{"compound": "CaAuGa3", "space_group": "I4mm", "method": "r2SCAN", "mean Bader basin volume (Ca) [Å³]": 14.2, "mean Bader basin volume (Au) [Å³]": 27.7, "mean Bader basin volume (Ga) [Å³]": 19.0}
{"compound": "Tl3YNp2Se6", "space_group": "C2/m, monoclinic", "method": "r2SCAN+rVV10", "mean Bader basin volume (Tl) [Å³]": 31.1, "mean Bader basin volume (Y) [Å³]": 15.5, "mean Bader basin volume (Np) [Å³]": 22.2, "mean Bader basin volume (Se) [Å³]": 33.6}